At the PBEsol level, In3KRb2Sb2 (R-3m) shows a formation energy of -0.1 eV/atom.

Measurements on unstrained Cu2MgSiS4 (orthorhombic, Pmn21) find a band gap of 3.2 eV. According to CAM-B3LYP, Cu$_{2}$MgSiS$_{4}$ (Pmn2$_{1}$) (-0.75% biaxial strain in the (100) plane) has a calculated band gap of 6.1 eV.